Computed values

## In5N3As2 (space group R3m)
r2SCAN results
electronic density of states near the Fermi level (within about 0.2 eV): 0.107 states/eV per atom

## HfScB4 (space group P6/mmm), 1 + 1 superlattice
HISS results
theoretical band gap E_g: 0.00 eV